PET-OMAD-S (machine-learned potential) gives orthorhombic InS (Pnnm) a GH of 20.23 GPa, a Young's modulus (Voigt–Reuss–Hill average) of 50.10 GPa, a Poisson's ratio (Voigt–Reuss–Hill average) of 0.238, a polycrystalline longitudinal sound velocity of 3.337 km/s, a transverse acoustic velocity vT in polycrystalline form of 1.956 km/s and an elastic-constant Debye temperature TD of 226.8 K.
MACE-MPA-0 (machine-learned potential) gives CuNi3In2 (P-6m2) a GH of 42.89 GPa, a Young's modulus (Voigt–Reuss–Hill average) of 111.9 GPa, a single-crystal elastic constant C11 of 165.8 GPa, a single-crystal elastic constant C12 of 78.46 GPa, a single-crystal elastic constant C13 of 49.52 GPa and a single-crystal elastic constant C33 of 173.6 GPa.
optB88-vdW predicts that AgAuSe (Cmcm, #63) (remark: doubtful: it relaxed to a cell whose proportions differ from the given one's by over 8%) has a GH of 14.62 GPa, a Young's modulus (Voigt–Reuss–Hill average) of 39.80 GPa, a Poisson's ratio (Voigt–Reuss–Hill average) of 0.362, a polycrystalline longitudinal sound velocity of 2.649 km/s, a transverse acoustic velocity vT in polycrystalline form of 1.233 km/s and an elastic-constant Debye temperature TD of 147.3 K.
PET-OMat-S+D3(BJ) (machine-learned potential) gives ordered Ta₀.₅Nb₀.₅Sb (P1, #1) (P1 atomic arrangement) a GH of 65.32 GPa, a Young's modulus (Voigt–Reuss–Hill average) of 170.0 GPa, a Γ-point frequency of the computational cell's topmost phonon branch of 260.5 cm^-1, an energy relative to the Pc ordering of -0.261 meV atom⁻¹, a Poisson's ratio (Voigt–Reuss–Hill average) of 0.301 and a polycrystalline longitudinal sound velocity of 4.713 km/s.
EAM (force field) predicts that Mo₆PtAl (Pm3̄, #200) has a GH of 103.4 GPa, a Young's modulus (Voigt–Reuss–Hill average) of 269.9 GPa, a single-crystal elastic constant C11 of 407.0 GPa, a single-crystal elastic constant C12 of 143.3 GPa and a single-crystal elastic constant C44 of 87.79 GPa.
MACE-MPA-0 (machine-learned potential) predicts that ordered AgIn₀.₅Al₁.₅ (Fmm2, #42) has a GH of 13.04 GPa and a Young's modulus (Voigt–Reuss–Hill average) of 36.71 GPa.
DFT (PBEsol) gives beta-SbO₂ (C2/c, #15) a GH of 63.23 GPa, a Young's modulus (Voigt–Reuss–Hill average) of 154.4 GPa, a Poisson's ratio (Voigt–Reuss–Hill average) of 0.221, a polycrystalline longitudinal sound velocity of 5.155 km/s and a transverse acoustic velocity vT in polycrystalline form of 3.084 km/s.
SevenNet-0 (machine-learned potential) gives BaSrSnTiO₆ (Pmmm, #47) a GH of 89.79 GPa and a Young's modulus (Voigt–Reuss–Hill average) of 225.2 GPa.
PET-OMAD-S (machine-learned potential) predicts that TaNbP2 (P3m1) has a GH of 87.92 GPa, a Young's modulus (Voigt–Reuss–Hill average) of 226.5 GPa, a single-crystal elastic constant C11 of 272.5 GPa, a single-crystal elastic constant C12 of 140.1 GPa, a single-crystal elastic constant C13 of 121.5 GPa and a single-crystal elastic constant C33 of 292.4 GPa.
SevenNet-0 (machine-learned potential) predicts that InGaP2 (P-4m2) (on the lattice of InGaAs2) has a GH of 28.92 GPa, a Young's modulus (Voigt–Reuss–Hill average) of 66.20 GPa, a single-crystal elastic constant C11 of 71.81 GPa, a single-crystal elastic constant C12 of 11.26 GPa, a single-crystal elastic constant C13 of 12.28 GPa and a single-crystal elastic constant C33 of 64.50 GPa.
MACE-MPA-0 (machine-learned potential) predicts that LaYTi₂O₆ (Fm3̄m, #225) has a GH of 83.64 GPa, a Young's modulus (Voigt–Reuss–Hill average) of 222.0 GPa, a single-crystal elastic constant C11 of 366.1 GPa, a single-crystal elastic constant C12 of 138.2 GPa and a single-crystal elastic constant C44 of 67.88 GPa.
In the lab, ZnS (phase not stated) shows a Young's modulus of 74.5 GPa (CVD). In the lab, ZnS (sphalerite, F-43m) shows a shear modulus of 32.3 GPa (isotropic polycrystal average). MACE-MPA-0 (machine-learned potential) gives 6H-ZnS (P6₃mc, #186) (initial structure: P63mc, variant 1) a GH of 30.90 GPa, a Young's modulus (Voigt–Reuss–Hill average) of 80.82 GPa, a single-crystal elastic constant C11 of 115.1 GPa, a single-crystal elastic constant C12 of 56.43 GPa, a single-crystal elastic constant C13 of 38.88 GPa and a single-crystal elastic constant C33 of 132.0 GPa.